Simulation summary

crystal; space group; case; method; ionization energy [eV]
(0 0 1) Y₆OsI₁₀ surface; P-1, No. 2; top layer I, then I and I, from the bulk band edges; HSE06; 4.42